Calculated properties

N12 predicts that the neutral point defect S$_\text{i}$ in HgZn$_5$S$_6$ (mercury zinc sulfide) [No. 156] (48-atom cell, from the pure elements) (remark: doubtful: it includes the strain energy of another functional's geometry) has a defect formation energy of 2.00 eV.

HSE06 gives Ba$_2$Sr$_2$Au$_2$O (barium strontium gold oxide) [No. 139] a N(E) within ~0.4 eV of E$_F$ of 0.410 states/eV per atom.

r²SCAN gives NaCuZr2F11 [P-1] an a-axis lattice constant of 5.432 Å, a unit cell dimension b of 5.780 Å and a c of 7.650 Å.

HSE06 gives the (100) face of Ba$_2$InO$_3$F [No. 129] (8.3 Å film) an ionisation energy of 5.00 eV.